harmonic transition-state theory on RPBE//rev-vdW-DF2 run on reaction Rh(EtCp)(cod)* + O* → Rh(cyclo[CH2CH2CHCHCH2CHCHCH])(EtCp)* + OH* on Rh(100), cod: 1,5-cyclooctadiene (remark: an adsorbed state has a lower form, perhaps behind a barrier; a lower path, on which other bonds change too, may exist) finished: log10 of the forward reaction rate per site in s⁻¹ at unit coverages and 200 °C = -3.4, log10 of the forward reaction rate per site in s⁻¹ at unit coverages and 300 °C = -0.5, log10 of the forward reaction rate per site in s⁻¹ at unit coverages and 400 °C = 1.5
harmonic transition-state theory on optB88-vdW//rev-vdW-DF2 run on the reaction Co(tmeda)Cl2* → Co(CH3N(CH2)CH2CH2N(CH3)CH3)Cl2* + H* on Co/Si-terminated CoSi(100) precovered with 10.2 H per nm², 1.56 nm² cell, tmeda: tetramethylethylenediamine (remark: the same calculation in rev-vdW-DF2 missed its lab check on clean surfaces' barriers; may be too fast, as any rise to the separated fragments isn't counted) finished: 200 °C forward rate constant, log10(k/s⁻¹) = -5.1, 300 °C forward rate constant, log10(k/s⁻¹) = -1.9, 400 °C forward rate constant, log10(k/s⁻¹) = 0.4, log10 of the unblocked reaction probability per gas-surface encounter at 300 °C (no blocking by the layer) = -12.0
harmonic transition-state theory on RPBE//rev-vdW-DF2 run on reaction Mo((CH3)3CN)Cl2* → Mo((CH3)3CN)Cl* + Cl* on Mo(110) (remark: a bond is so stretched that an adsorbate may be little more than its pieces; no saddle, as the path falls straight to the products) finished: 200 °C forward rate constant, log10(k/s⁻¹) = 13.0, 300 °C forward rate constant, log10(k/s⁻¹) = 13.0, 400 °C forward rate constant, log10(k/s⁻¹) = 13.0
harmonic transition-state theory on r2SCAN+rVV10//rev-vdW-DF2 run on the reaction ZrBr3* → ZrBr2* + Br* on Al-terminated D023-ZrAl3(110) (remark: the same calculation in rev-vdW-DF2 missed its lab check on barriers) finished: 200 °C forward rate constant, log10(k/s⁻¹) = 9.7, 300 °C forward rate constant, log10(k/s⁻¹) = 10.2, 400 °C forward rate constant, log10(k/s⁻¹) = 10.6, log10 of the backward rate constant in site⁻¹ s⁻¹ at 300 °C and unit coverages = 7.3
harmonic transition-state theory on optB88-vdW//rev-vdW-DF2 run on reaction Al(N(CH3)2)* + H* → Al* + HN(CH3)2* on Al/Cu-terminated η2-CuAl(001) (axes b < c < a) (remark: the same calculation in rev-vdW-DF2 missed its lab check on barriers; the saddle is only one stage's, and another may be higher; a lower path, on which other bonds change too, may exist; DFT didn't follow the whole path) finished: log10 of the forward reaction rate per site in s⁻¹ at unit coverages and 200 °C = -3.7, log10 of the forward reaction rate per site in s⁻¹ at unit coverages and 300 °C = -0.6, log10 of the forward reaction rate per site in s⁻¹ at unit coverages and 400 °C = 1.6, log10 of the backward rate constant in site⁻¹ s⁻¹ at 300 °C and unit coverages = 2.9
harmonic transition-state theory on r2SCAN+rVV10//rev-vdW-DF2 run on *Al(CH₂CHCH₂)I → *AlI + *CH₂CHCH₂ on the Al-terminated (100) facet of NiAl (remark: the same calculation in rev-vdW-DF2 missed its lab check on barriers; the saddle has no imaginary mode on a rigid slab; the barrier may be too low, as DFT didn't follow the whole path) finished: 200 °C forward rate constant, log10(k/s⁻¹) = 11.7, 300 °C forward rate constant, log10(k/s⁻¹) = 11.9, 400 °C forward rate constant, log10(k/s⁻¹) = 12.0, log10 of the backward rate constant in site⁻¹ s⁻¹ at 300 °C and unit coverages = 5.1
harmonic transition-state theory on optB88-vdW//rev-vdW-DF2 run on reaction Mo(C6H6)* → Mo(cyclo[CCHCHCHCHCH])* + H* on Si-terminated Mo3Si(110) precovered with 17.7 Si per nm², periodic surface cell of 1.35 square nanometres (remark: the same calculation in rev-vdW-DF2 missed its lab check on clean surfaces' barriers; the barrier may be far too high, as the path may not begin at the reactant's lowest pose; the surface itself rearranges; the search may have missed a lower arrangement of the layer; the barrier may be too low, as DFT didn't follow the whole path) finished: 200 °C forward rate constant, log10(k/s⁻¹) = -2.1, 300 °C forward rate constant, log10(k/s⁻¹) = 0.7, 400 °C forward rate constant, log10(k/s⁻¹) = 2.7
harmonic transition-state theory on RPBE//rev-vdW-DF2 run on Al(C₂H₅)F* dissociation into AlF* and C₂H₅* on the Al/Ru-terminated RuAl(110) surface finished: 200 °C forward rate constant, log10(k/s⁻¹) = 9.6, 300 °C forward rate constant, log10(k/s⁻¹) = 10.0, 400 °C forward rate constant, log10(k/s⁻¹) = 10.3, log10 of the backward rate constant in site⁻¹ s⁻¹ at 300 °C and unit coverages = 8.7
harmonic transition-state theory on rev-vdW-DF2 run on the reaction RuH2(PF3)4* → RuH2(PF3)3* + PF3* on Ru(0001) precovered with 7.5 O per nm², 1.59 nm² cell (remark: this method missed its lab check on clean surfaces' barriers; an adsorbed state may be short-lived; it may split as it lands; an earlier saddle may be higher; may be too fast, as any rise to the separated fragments isn't counted; further bonds break past the saddle) finished: 200 °C forward rate constant, log10(k/s⁻¹) = 9.8, 300 °C forward rate constant, log10(k/s⁻¹) = 10.3, 400 °C forward rate constant, log10(k/s⁻¹) = 10.6
harmonic transition-state theory on rev-vdW-DF2 run on reaction Ir(EtCp)(cod)* + H* → Ir(cod)* + EtCpH* on Ir(100), EtCpH: 1-ethylcyclopentadiene, cod: 1,5-cyclooctadiene (remark: this method missed its lab check on barriers; the path may rise further; only an estimate, as no saddle converged) finished: log10 of the forward reaction rate per site in s⁻¹ at unit coverages and 200 °C = 8.5, log10 of the forward reaction rate per site in s⁻¹ at unit coverages and 300 °C = 9.2, log10 of the forward reaction rate per site in s⁻¹ at unit coverages and 400 °C = 9.7, log10 of the backward rate constant in site⁻¹ s⁻¹ at 300 °C and unit coverages = -17.9
harmonic transition-state theory on optB88-vdW//rev-vdW-DF2 run on reaction Al(CH3CH(CH2)CH3)3* → Al(CH3CH(CH2)CH3)2* + CH3CH(CH2)CH3* on Al/Cu-terminated θ-CuAl2(101) (remark: the same calculation in rev-vdW-DF2 missed its lab check on barriers) finished: 200 °C forward rate constant, log10(k/s⁻¹) = 10.8, 300 °C forward rate constant, log10(k/s⁻¹) = 10.9, 400 °C forward rate constant, log10(k/s⁻¹) = 11.1, log10 of the backward rate constant in site⁻¹ s⁻¹ at 300 °C and unit coverages = 5.9, log10 γ at 300 °C, γ = reaction probability per gas-surface collision = 0.0
harmonic transition-state theory on RPBE//rev-vdW-DF2 run on the reaction Co(CO)3(NO)* → Co(CO)3* + NO* on Si-terminated CoSi2(111) precovered with 8.1 H per nm², 1.12 nm² cell (remark: the layer rearranges into a lower form than its reference; counts from the reactant's rearranged layer; the top may be too high, as its layer is in a higher form than the reactant's; DFT didn't follow the whole path; may be too fast, as any rise to the separated fragments isn't counted; the reactant is unbound in this method, so this means little) finished: 200 °C forward rate constant, log10(k/s⁻¹) = -1.2, 300 °C forward rate constant, log10(k/s⁻¹) = 1.0, 400 °C forward rate constant, log10(k/s⁻¹) = 2.5